Computed values

With DFT (r2SCAN), we obtain for carbon substituting for oxygen together with added fluorine near the amorphous Al2O3/amorphous InGaZnO4 interface (a-InGaZnO4 side of interface 1, d = 2.8 Å) (remark: one site in one model; includes a wider rearrangement of the stack; an unsure charge correction; not checked against measurements) a binding energy relative to interstitial F 6.3 Å into amorphous InGaZnO4, bound positive, Fermi level at the amorphous InGaZnO4 valence band edge of 0.82 eV, an E_b (positive if bound) vs. interstitial F 6.3 Å into amorphous InGaZnO4, E_F at mid-gap of amorphous InGaZnO4 of 0.82 eV and a F binding energy relative to interstitial F 6.3 Å into a-InGaZnO4, positive if bound, E_F at the CBM of a-InGaZnO4 of 0.82 eV.